Computed values

calcium hexafluoroplumbate in #225 by r2SCAN => D_calc 3.74 g/cm3, energy relative to the most stable decomposition products 8 meV atom⁻¹, cohesive energy E_c 4.17 eV/atom